First-principles data

Q: What does ωB97M-V//ωB97X-D3(BJ) give for gaseous Co(acac) (name: (acetylacetonato)cobalt)?
A: The Co 3d share of the orbital emptied by vertical ionization is 79 %, the Co 4s share of the orbital emptied by vertical ionization is 18 % and the root-mean-square radius of the orbital emptied by vertical ionization is 1.1 Å.